Formula, System, Functional, Remark, Result
interstitial H near the interface of h-BN on monolayer MoS2, "0.5 Å into the h-BN from interface 1, bonded to 1 N at charge +1, bonded to 1 S at charge -1", r2SCAN+rVV10, one site in one model; one charge is only metastable; includes a wider rearrangement of the stack; not converged with the cell's size; the same calculation in HSE06 missed its lab check, +1/-1 transition energy above the valence-band top of single-layer MoS2 1.78 eV
O DB with two Al back bonds near the amorphous Al2O3/monolayer MoS2 interface, "1.8 Å deep in a-Al2O3, measured from interface 1", TASK, one site in one model; one charge is only metastable; the glass itself may hold the carrier; the same calculation in HSE06 missed its lab check, 0/-1 transition energy above the valence-band top of single-layer MoS2 -0.18 eV
non-bridging O bonded to one Hf near the a-HfO2/1L MoS2 interface, "2.0 Å deep in a-HfO2, measured from interface 1", HISS, one site in one model; a metastable level in HSE06; the same calculation in HSE06 missed its lab check, +1/0 transition energy above the valence-band top of single-layer MoS2 1.04 eV; 0/-1 transition energy above the valence-band top of single-layer MoS2 1.00 eV
S vacancy with added 2 F near the interface of amorphous SiO2 on monolayer MoS2, "located in the single layer of MoS2, 1.5 Å off interface #1", HSE06+D3(BJ), one site in one model; one charge is only metastable; the defect moves or rebonds away from this site; includes a wider rearrangement of the stack; this method missed its lab check, -1/-2 transition energy above the valence-band top of single-layer MoS2 2.27 eV